Computed values

PBEsol on HSE06 geometries run on β-gallium sesquioxide in C2/m, monoclinic, Os atom occupying a Ga lattice site, charge +1, spin 1, on the Ga site with 6 O at a mean 2.00 Å, about Cs symmetry, nucleus: Ga with 6 O at 1.91 to 2.16 Å, 3.14 Å from the atom with the most spin, mean of 2 alike (remark: the isotropic part lacks core polarization) finished: ⁶⁹Ga isotropic hyperfine coupling = 62.8 MHz, axial hyperfine coupling constant b of ⁶⁹Ga (with A∥ = a + 2b) = 1.66 MHz
PBEsol on HSE06 geometries run on gallium mononitride, Au atom occupying a Ga lattice site, charge +1, spin 3/2, about C3v symmetry, nucleus: Ga with 4 N at 1.94 to 1.95 Å, 5.52 Å from the atom with the most spin, mean of 3 alike (remark: the isotropic part lacks core polarization) finished: ⁶⁹Ga isotropic hyperfine coupling = -3.10 MHz, axial hyperfine coupling constant b of ⁶⁹Ga (with A∥ = a + 2b) = 0.17 MHz